Simulation summary

PET-OMat-S (machine-learned potential) run on Al₂WO₆ in P3̄1m, biaxially strained by -1.2% in the (0001) plane finished: strain energy = 3.997 meV per atom, average in-plane stress (tensile positive) = -5.612 GPa
DFT-r2SCAN run on MgLaNO in P4/mmm finished: formation energy from the elements = -1.96 eV atom⁻¹
BEEF-vdW run on RbAgBr₂ in R3̄m finished: volume per atom = 33.9 Å^3/atom
TM run on Cs3TlF4 in R3m, -2% biaxial strain in the (0001) plane finished: strain energy = 2.559 meV per atom, average in-plane stress (tensile positive) = -0.659 GPa
DFT (LDA) run on delta-Pd₂Al₃, at 1.5 GPa (remark: without LO-TO splitting) finished: maximum zone-center phonon frequency (no LO-TO splitting) = 350 cm⁻¹
DFT-PBEsol run on Pd₃Cu₂Ge in Cmmm (remark: without LO-TO splitting) finished: maximum zone-center phonon frequency (no LO-TO splitting) = 227 cm⁻¹
DFT (LDA) run on RbPbTlBr₆ in P312 finished: electron effective mass m* = 0.96 mₑ
r²SCAN+D3(BJ) run on BaSrMgMoO6 in F-43m (remark: doubtful: the cell and its end members may not have kept one structure) finished: ΔE_mix vs. Fm3̄m Ba₂MgMoO₆ and Fm3̄m Sr₂MgMoO₆ = 7.724 meV per atom
PBEsol+U run on antiperovskite Gd₃AlC, biaxially strained by -1.2% in the (001) plane finished: calculated band gap = 0.00 eV
PET-OMat-S (machine-learned potential) run on Sc2Cu3Zn in P-3m1 finished: frequency of the lowest Γ-point optical mode (negative values denote imaginary frequencies) = 77.24 cm⁻¹
DFT-PBEsol run on ordered Mg₀.₅Cd₀.₅SiAs₂ in I4̄, uniaxially strained by +1.2% along [110] (remark: doubtful) finished: static dielectric constant κ = 14.1
DFT-HSE06 run on PbCaS2 in R-3m finished: calculated lowest direct band-gap energy E_dir = 2.421 eV
BEEF-vdW run on AgCoSe₂ in I4̄2d finished: formation energy from the elements = -0.07 eV atom⁻¹
DFT-HSE06 run on Ga2AlAsSb2 in I-4m2 finished: incompressibility = 68 GPa
DFT-r2SCAN run on Ag₂ZnIn₂Se₄S in Cm finished: frequency of the lowest Γ-point optical mode (negative values denote imaginary frequencies) = 24.82 cm⁻¹
DFT-PBEsol run on GdSnS in P4/nmm finished: calculated band gap = 0.00 eV